With PBE+D3(BJ), we obtain for TaMoS2Te2 in P-6m2 an energy of formation of -0.73 eV/atom.
Calculations on ZrHf2C3 in No. 164 with SevenNet-l3i5 (machine-learned potential) yield an energy of formation of -0.95 eV/atom.
With LAK, we obtain for Y3LuO6 in R3 (remark: doubtful: it includes the strain energy of another functional's geometry) an energy of formation of -3.92 eV/atom.
Calculations on In4Te2SeS in No. 156 with PET-OMAD-S+D3(BJ) (machine-learned potential) yield an energy of formation of -0.33 eV/atom.
Calculations on NbTaLu2O8 in No. 3 with r2SCAN yield an energy of formation of -3.51 eV/atom.
With PBEsol, we obtain for Cu2BiPS2 in No. 139 an energy of formation of 0.02 eV/atom.
With PBE, we obtain for Co11Nd3B4 in No. 191 an energy of formation of -0.28 eV/atom.
Calculations on BiLiCs2Br6 in No. 123 with SevenNet-0 (machine-learned potential) yield an energy of formation of -1.43 eV/atom.
Calculations on BiO2 in No. 225 with WC (remark: doubtful: it includes the strain energy of another functional's geometry) yield an energy of formation of -0.94 eV/atom.
With PBEsol, we obtain for NaIF2 in No. 166 an energy of formation of -1.71 eV/atom.
Experiment gives AlLiO2 (phase not stated) a formation enthalpy of -1188.7 kJ/mol (298 K). Calculations on AlLiO2 in No. 156 with r2SCAN yield an energy of formation of -2.65 eV/atom.
Calculations on InHg2 in No. 139 with PBEsol yield an energy of formation of -0.03 eV/atom.
Calculations on CoFe in Imma (started as C2/m) with PBE yield an energy of formation of -0.04 eV/atom.
Calculations on MoRb4S4 in No. 215 with optB88-vdW (remark: doubtful: it includes the strain energy of another functional's geometry) yield an energy of formation of -1.19 eV/atom.
Calculations on RuTa in No. 123 (started as P4/mmm) with TPSS (remark: doubtful: it includes the strain energy of another functional's geometry) yield an energy of formation of -0.30 eV/atom.
Calculations on Ni6CoMn in No. 123 with r2SCAN (remark: doubtful: it includes the strain energy of another functional's geometry) yield an energy of formation of -0.10 eV/atom.
Calculations on MoReS6 in P4/m with r2SCAN+rVV10 yield an energy of formation of -0.34 eV/atom.
Calculations on VTi3O8 in No. 12 with WC (remark: doubtful: it includes the strain energy of another functional's geometry) yield an energy of formation of -2.89 eV/atom.
Calculations on In2SnSe2Te2 in No. 160 with LDA yield an energy of formation of -0.36 eV/atom.
With PBE+rVV10L, we obtain for TaZrSi4 in No. 22 (remark: doubtful: it includes the strain energy of another functional's geometry) an energy of formation of -0.54 eV/atom.
With r2SCAN, we obtain for AlGaP2 in No. 115 an energy of formation of -0.63 eV/atom.
Calculations on AlInO2 in No. 194 with MACE-MPA-0 (machine-learned potential) yield an energy of formation of -2.21 eV/atom.
Calculations on GaAlAsBi in No. 24 with MS2 yield an energy of formation of -0.17 eV/atom.
With PBEsol, we obtain for AgCo in No. 187 an energy of formation of 0.47 eV/atom.
With LDA, we obtain for Sn4S7Se in No. 6 an energy of formation of -0.59 eV/atom.
With PBEsol, we obtain for TaPO in No. 12 an energy of formation of -1.27 eV/atom.
Calculations on In2NiTa in No. 139 with PBEsol yield an energy of formation of 0.32 eV/atom.
With r2SCAN, we obtain for Cu2ThGe2 in No. 129 an energy of formation of -0.52 eV/atom.
Measurements on ScHO2 (orthorhombic) find a formation enthalpy of -1093.3 kJ/mol (298 K). With LDA, we obtain for ScHO2 in R-3m (remark: doubtful: it includes the strain energy of another functional's geometry) an energy of formation of -2.94 eV/atom.
Calculations on PdNi3GeSi3 in No. 6 with LDA yield an energy of formation of -0.54 eV/atom.
With PBE, we obtain for ZnSn5O6 in No. 164 (remark: doubtful: it includes the strain energy of another functional's geometry) an energy of formation of -0.81 eV/atom.
With MACE-MPA-0 (machine-learned potential), we obtain for Ti2ScKO6 in No. 123 an energy of formation of -2.88 eV/atom.